{"compound": "Co₂WSi₂", "space_group": "I4/mmm", "method": "MACE-MPA-0 (machine-learned potential)", "shear modulus (Hill average) [GPa]": 58.75, "Young's modulus (Hill average) [GPa]": 164.4, "elastic constant C11 [GPa]": 293.9, "elastic constant C12 [GPa]": 284.9, "elastic constant C13 [GPa]": 216.1, "elastic constant C33 [GPa]": 421.2}
{"compound": "Mg₃HgTeSe₃", "space_group": "R3m", "method": "HSE06", "shear modulus (Hill average) [GPa]": 16.12, "Young's modulus (Hill average) [GPa]": 43.30, "energy of mixing from Mg3HgTe4 and Mg3HgSe4 in the P-43m structure [meV/atom]": 13.33, "Poisson's ratio (Hill average)": 0.343, "longitudinal speed of sound in a polycrystal [km/s]": 3.822, "transverse speed of sound in a polycrystal [km/s]": 1.868}
{"compound": "Hg₄Se₃S", "space_group": "Cm", "method": "Stillinger-Weber (force field)", "shear modulus (Hill average) [GPa]": 20.00, "Young's modulus (Hill average) [GPa]": 53.56, "highest zone-centre vibration of the computed cell [cm⁻¹]": 331.4, "energy of mixing from HgSe and HgS in the P63mc structure [meV/atom]": 3.558, "Poisson's ratio (Hill average)": 0.339, "longitudinal speed of sound in a polycrystal [km/s]": 3.176}
{"compound": "CsRbAg₆Te₄", "space_group": "C2/m", "method": "HSE06", "shear modulus (Hill average) [GPa]": 5.09, "Young's modulus (Hill average) [GPa]": 12.80, "Poisson's ratio (Hill average)": 0.258, "longitudinal speed of sound in a polycrystal [km/s]": 1.807, "transverse speed of sound in a polycrystal [km/s]": 1.032, "elastic Debye temperature [K]": 99.95}